First-principles data

| Compound | Space group | System | experiment | Theory | Result |
|---|---|---|---|---|---|
| χ-W₅Re₂₄ | - | - | - | r²SCAN | density ρ 20.37 g/cm^3; energy relative to competing phases -18 meV per atom; crystal binding energy relative to isolated atoms 7.63 eV atom⁻¹; DOS at EF 0.83 per eV per atom |
| Fe₂Co₂NiAl₅ | R3m, rhombohedral | - | - | r²SCAN | density ρ 5.51 g/cm^3; energy relative to competing phases 70 meV per atom; crystal binding energy relative to isolated atoms 4.53 eV atom⁻¹; DOS at EF 0.43 per eV per atom |
| Ba2ScTeO6 | Fm-3m | - | - | r²SCAN | density ρ 6.25 g/cm^3; energy relative to competing phases 93 meV per atom; crystal binding energy relative to isolated atoms 5.41 eV atom⁻¹; DOS at EF 0.29 per eV per atom |
| LaSc₇In₈F₄₈ | R-3, rhombohedral | - | - | r2SCAN0 | density ρ 3.65 g/cm^3; energy relative to competing phases 19 meV per atom |
| Al₇Te₁₀ | R32, rhombohedral | non-spin-polarized | - | r2SCAN+rVV10 | density ρ 4.44 g/cm^3; crystal binding energy relative to isolated atoms 3.52 eV atom⁻¹ |
| glaserite-type K₃ScV₂O₈ | - | - | - | r²SCAN | density ρ 3.06 g/cm^3; energy relative to competing phases -32 meV per atom; crystal binding energy relative to isolated atoms 5.55 eV atom⁻¹ |
| Ag₈CuMg₁₅Ga₇TiS₃₂ | P1, triclinic | - | - | r2SCANh | density ρ 3.36 g/cm^3 |
| Cu₂CdGeSe₃S | Cm, monoclinic | - | - | r2SCAN+rVV10 | density ρ 5.51 g/cm^3; energy relative to competing phases 8 meV per atom; crystal binding energy relative to isolated atoms 3.53 eV atom⁻¹ |
| Ga4RhN5 | P-4m2 | - | - | r²SCAN | density ρ 6.50 g/cm^3; energy relative to competing phases 154 meV per atom; crystal binding energy relative to isolated atoms 4.46 eV atom⁻¹; DOS at EF 0.10 per eV per atom |
| CaPt₈Cu₁₈Ag₄Zn | P4/mmm, tetragonal | - | - | r²SCAN | density ρ 12.34 g/cm^3; energy relative to competing phases 122 meV per atom; crystal binding energy relative to isolated atoms 4.20 eV atom⁻¹; DOS at EF 0.28 per eV per atom |
| Sc₂HfN₃ | P6₃/mmc, hexagonal | - | - | r²SCAN | density ρ 7.52 g/cm^3; energy relative to competing phases 73 meV per atom; crystal binding energy relative to isolated atoms 6.89 eV atom⁻¹; DOS at EF 0.19 per eV per atom |
| MnCo₁₀Ga₄Al₅ | I4/m, tetragonal | - | - | r²SCAN | density ρ 7.64 g/cm^3; energy relative to competing phases 14 meV per atom; crystal binding energy relative to isolated atoms 4.35 eV atom⁻¹; DOS at EF 0.28 per eV per atom |
| RbBa₁₆V₇I₄₈ | P-1, triclinic | - | - | r2SCAN+U+rVV10 | density ρ 5.03 g/cm^3; energy relative to competing phases 27 meV per atom; DOS at EF 0.26 per eV per atom |
| BiI₃ | Cmcm, orthorhombic | - | BiI3 (R-3): cohesive energy = 1.62 eV per atom (heats of formation); BiI3 (hexagonal, R-3): density = 5.778 g/cm³ (288 K) | r2SCAN+rVV10 | density ρ 6.13 g/cm^3; energy relative to competing phases 72 meV per atom; crystal binding energy relative to isolated atoms 2.17 eV atom⁻¹ |
| Sm₂RhSi | Amm2, orthorhombic | - | - | r²SCAN | density ρ 7.79 g/cm^3; energy relative to competing phases 21 meV per atom; DOS at EF 0.57 per eV per atom |
| PdPt3Sn4S4 | Pca21 | - | - | r2SCAN+rVV10 | density ρ 9.29 g/cm^3; energy relative to competing phases 2 meV per atom; crystal binding energy relative to isolated atoms 4.73 eV atom⁻¹ |
| Ga3F8 | C2/m | - | - | r²SCAN | density ρ 3.83 g/cm^3; energy relative to competing phases 29 meV per atom; crystal binding energy relative to isolated atoms 4.16 eV atom⁻¹ |
| CaHf₂ZrN₄ | P2/m, monoclinic | - | - | r²SCAN | density ρ 9.23 g/cm^3; energy relative to competing phases 29 meV per atom; crystal binding energy relative to isolated atoms 6.82 eV atom⁻¹; DOS at EF 0.20 per eV per atom |
| CaGeO₃ | R-3, rhombohedral | - | CaGeO3 (perovskite, Pnma): density = 5.17 g/cm³ | r²SCAN | density ρ 4.61 g/cm^3; energy relative to competing phases 83 meV per atom; crystal binding energy relative to isolated atoms 5.35 eV atom⁻¹ |
| LaSnAsO | P-3m1, trigonal | - | - | r2SCAN+rVV10 | density ρ 6.40 g/cm^3; energy relative to competing phases -42 meV per atom; crystal binding energy relative to isolated atoms 5.38 eV atom⁻¹ |
| Sr₇Ag₂₄BeF₄₈ | P1, triclinic | - | - | r²SCAN | density ρ 5.69 g/cm^3; energy relative to competing phases 53 meV per atom; crystal binding energy relative to isolated atoms 3.66 eV atom⁻¹ |
| RbZrTi₄NbSi₁₀Sb₂ | Imm2, orthorhombic | - | - | r²SCAN | density ρ 4.92 g/cm^3; energy relative to competing phases 52 meV per atom; crystal binding energy relative to isolated atoms 4.93 eV atom⁻¹; DOS at EF 0.33 per eV per atom |
| Ir₂B | P6₃/mmc, hexagonal | - | - | r²SCAN | density ρ 18.50 g/cm^3; crystal binding energy relative to isolated atoms 6.98 eV atom⁻¹; DOS at EF 0.567 per eV per atom |
| BaSnF₄ | P4/nmm, tetragonal | - | density = 5.15 g/cm³ (tetragonal, X-ray density) | r²SCAN | density ρ 5.29 g/cm^3; energy relative to competing phases -26 meV per atom; crystal binding energy relative to isolated atoms 4.81 eV atom⁻¹ |